SiGe (F-43m) with Pb replacing 1.56% of the Si atoms (3.7×10²⁰ cm⁻³), non-SOC calculation, ordered alloy host at its undoped r2SCAN lattice constants, periodic neutral impurity array by HSE06 on r²SCAN geometries (remark: not checked against measurements) → number of free carriers per dopant in the host's bands 0.00, computed band gap of the undoped host 1.092 eV, computed gap between the doped cell's filled and empty bands (at the sampled k-points) 1.054 eV
2H-MoTe2 (P63/mmc) doped on the Te site to Br/(Br + Te) = 6.25% (1.6×10²¹ cm⁻³), bulk layered, fixed cell of the undoped crystal (r2SCAN+rVV10), periodic neutral dopants, mirror-only m site, SOC excluded by TASK on r²SCAN+rVV10 geometries (remark: not checked against measurements; another form is close in energy, and other methods may prefer it; one dopant per cell can't show mixed charge states) → number of free carriers per dopant in the host's bands 0.00
GaAs (F-43m) with Cl on 3.12% of the As sites (6.9×10²⁰ cm⁻³), periodic array of neutral dopants, at the undoped r2SCAN lattice, site symmetry mm2, no spin-orbit coupling by HSE06 on r²SCAN geometries (remark: not checked against measurements; one dopant per cell can't show mixed charge states) → number of free carriers per dopant in the host's bands 0.00
InSb (F-43m) with Al on 3.12% of the In sites (4.5×10²⁰ cm⁻³), periodic array of neutral dopants, at the undoped r2SCAN+rVV10 lattice, no spin-orbit coupling by DFT-r2SCAN (remark: not checked against measurements) → number of free carriers per dopant in the host's bands 0.00
Se-doped 2H-MoS2 (P63/mmc) with 1% of S sites substituted (3.7×10²⁰ cm⁻³), periodically doped bulk layered solid, neutral dopants, cell held at the pristine r2SCAN+rVV10 size and shape, no spin-orbit interaction by TASK on r²SCAN+rVV10 geometries (remark: not checked against measurements) → number of free carriers per dopant in the host's bands 0.00
Ti-doped 2H-WS2 (P63/mmc) with 4.17% of W sites substituted (7.7×10²⁰ cm⁻³), periodically doped bulk layered solid, neutral dopants, cell held at the pristine r2SCAN+rVV10 size and shape, no spin-orbit interaction by HSE06 on r²SCAN+rVV10 geometries (remark: not checked against measurements; one dopant per cell can't show mixed charge states) → number of free carriers per dopant in the host's bands 0.00
hexagonal GaN (P63mc) with Al substituting for 2.78% of the Ga atoms (1.2×10²¹ cm⁻³), periodic neutral impurities, r2SCAN lattice of the undoped host, spin-orbit coupling neglected by LAK on r²SCAN geometries (remark: not checked against measurements) → number of free carriers per dopant in the host's bands 0.00
La-doped β-Ga2O3 (C2/m, 8.33% of Ga sites substituted, 3.2×10²¹ cm⁻³), neutral dopants periodically arranged on sites with 6-fold oxygen coordination, undoped lattice constants from r2SCAN, SOC omitted by DFT-r2SCAN (remark: not checked against measurements; the host is distorted throughout the cell) → number of free carriers per dopant in the host's bands 0.00
O-doped 2H-MoSe2 (P63/mmc) with 2.08% of Se sites substituted (6.7×10²⁰ cm⁻³), periodically doped bulk layered solid, neutral dopants, cell held at the pristine r2SCAN+rVV10 size and shape, no spin-orbit interaction by HSE06 on r²SCAN+rVV10 geometries (remark: not checked against measurements) → number of free carriers per dopant in the host's bands 0.00, computed band gap of the undoped host 1.387 eV, computed gap between the doped cell's filled and empty bands (at the sampled k-points) 1.365 eV
Pmc21 MgZnO2 doped with 2.6×10^21 cm^-3 Ge on Zn sites (12.5% substitution), chemically ordered alloy, supercell of neutral dopants, lattice constants from undoped r2SCAN, m dopant site, SOC not included by HSE06 on r²SCAN geometries (remark: not checked against measurements; the host is distorted throughout the cell; another form is close in energy, and other methods may prefer it; one dopant per cell can't show mixed charge states) → number of free carriers per dopant in the host's bands 0.00
Re-doped 2H-MoTe2 (P63/mmc) with 3.12% of Mo sites substituted (4.1×10²⁰ cm⁻³), bulk van der Waals crystal, ordered neutral dopants, lattice fixed at undoped-host r2SCAN+rVV10 values, mm2 (C2v) site, without spin-orbit coupling by LAK on r²SCAN+rVV10 geometries (remark: not checked against measurements; another form is close in energy, and other methods may prefer it; one dopant per cell can't show mixed charge states) → number of free carriers per dopant in the host's bands 0.00
GaAs (F-43m) with Y on 6.25% of the Ga sites (1.4×10²¹ cm⁻³), periodic array of neutral dopants, at the undoped r2SCAN lattice, no spin-orbit coupling by TASK on r²SCAN geometries (remark: not checked against measurements) → number of free carriers per dopant in the host's bands 0.00
InGaZnO4 in the R3m structure with 11.1% La occupancy of the Ga positions (dopant density 1.4×10²¹ cm⁻³), crystalline, separate Ga and Zn layers, periodic dopants (q = 0), undoped r2SCAN cell, w/o SOC by LAK on r²SCAN geometries (remark: not checked against measurements) → number of free carriers per dopant in the host's bands 0.00
BP:O (F-43m, [O] = 2.7×10²¹ cm⁻³, 6.25% of the P sublattice), without spin-orbit coupling, r2SCAN cell size and shape kept as before doping, periodically spaced neutral dopants, local point group 3m by DFT-r2SCAN (remark: not checked against measurements; one dopant per cell can't show mixed charge states) → number of free carriers per dopant in the host's bands 0.00
In2O3 in the Ia-3 structure with 3.12% substitution of In by Mn (9.5×10²⁰ cm⁻³), neutral dopants periodically arranged on sites of symmetry 2 with 6-fold oxygen coordination, undoped lattice constants from r2SCAN, SOC omitted by HSE06 on r²SCAN geometries (remark: not checked against measurements; another form is close in energy, and other methods may prefer it; one dopant per cell can't show mixed charge states) → number of free carriers per dopant in the host's bands 0.00
InAlP2 (P-4m2) with C on 6.25% of the In sites (6.8×10²⁰ cm⁻³), ordered alloy, periodic array of neutral dopants, at the undoped r2SCAN lattice, site symmetry m, no spin-orbit coupling by TASK on r²SCAN geometries (remark: not checked against measurements; another form is close in energy, and other methods may prefer it; one dopant per cell can't show mixed charge states) → number of free carriers per dopant in the host's bands 0.00
4H-SiC:Se (P63mc, 1.56% of C sites, [Se] = 7.6×10²⁰ cm⁻³), neutral charge state, periodic dopant images, hexagonal site coordinated by 4 Si, cell held at the pristine r2SCAN lattice, point symmetry m (Cs), SOC neglected by TASK on r²SCAN geometries (remark: not checked against measurements; another form is close in energy, and other methods may prefer it; one dopant per cell can't show mixed charge states) → number of free carriers per dopant in the host's bands 0.00
GaN (P63mc) with Sb on 6.25% of the N sites (2.7×10²¹ cm⁻³), periodic array of neutral dopants, at the undoped r2SCAN lattice, no spin-orbit coupling by TASK on r²SCAN geometries (remark: not checked against measurements) → number of free carriers per dopant in the host's bands 0.00
GaN (P63mc) with Sc on 6.25% of the Ga sites (2.7×10²¹ cm⁻³), periodic array of neutral dopants, at the undoped r2SCAN lattice, no spin-orbit coupling by LAK on r²SCAN geometries (remark: not checked against measurements) → number of free carriers per dopant in the host's bands 0.00
Zn2SnO4 (P4122) doped with Zr on 6.25% of the Sn sites (7.7×10²⁰ cm⁻³), periodic neutral impurities, r2SCAN lattice of the undoped host, spin-orbit coupling neglected by TASK on r²SCAN geometries (remark: not checked against measurements) → number of free carriers per dopant in the host's bands 0.00
InAs (F-43m) with Y replacing 1.56% of the In atoms (2.8×10²⁰ cm⁻³), neutral dopants in a periodic supercell, lattice constants fixed at the undoped r2SCAN+rVV10 values, without SOC by DFT-r2SCAN (remark: not checked against measurements) → number of free carriers per dopant in the host's bands 0.00
2H-MoTe2 (P63/mmc) doped on the Te site to S/(S + Te) = 6.25% (1.6×10²¹ cm⁻³), periodically doped bulk layered solid, neutral dopants, cell held at the pristine r2SCAN+rVV10 size and shape, no spin-orbit interaction by HSE06 on r²SCAN+rVV10 geometries (remark: not checked against measurements) → number of free carriers per dopant in the host's bands 0.00, computed band gap of the undoped host 1.181 eV, computed gap between the doped cell's filled and empty bands (at the sampled k-points) 1.020 eV
Mn-doped 2H-WS2 (P63/mmc) with 4.17% of W sites substituted (7.7×10²⁰ cm⁻³), bulk van der Waals crystal, ordered neutral dopants, lattice fixed at undoped-host r2SCAN+rVV10 values, mm2 (C2v) site, without spin-orbit coupling by LAK on r²SCAN+rVV10 geometries (remark: not checked against measurements; another form is close in energy, and other methods may prefer it; one dopant per cell can't show mixed charge states) → number of free carriers per dopant in the host's bands 0.00
P63mc 4H-SiC with 2.78% S occupancy of the C sublattice (1.3×10²¹ cm⁻³), neutral charge state, periodic dopant images, hexagonal site coordinated by 4 Si, cell held at the pristine r2SCAN lattice, point symmetry m (Cs), SOC neglected by DFT-r2SCAN (remark: not checked against measurements; another form is close in energy, and other methods may prefer it; one dopant per cell can't show mixed charge states) → number of free carriers per dopant in the host's bands 0.00